Simulation summary

Compound & Space group & Case & Theory & Total magnetic moment per atom [μ_B/atom] \\
\hline
SrMnBi2 & I-4m2 & at 3 GPa & PBEsol & 0.0 \\